{"compound": "Si(111), with one F on each top Si atom", "system": "band of the Si-F stretch of F bonded to Si (one mode per cell), 1.2 nm² cell", "method": "r2SCAN+rVV10", "remark": "not checked against measurements; this method's intensities are noisy on Si and Ge, and weak ones by twofold or more; an idealized termination", "out-of-plane IR intensity per cell [km/mol]": 240}